Compound; Symmetry; Method; net magnetization [μ_B/atom]
hexagonal NbMnPb intermetallic; P-62m, no. 189; LAK; 1.07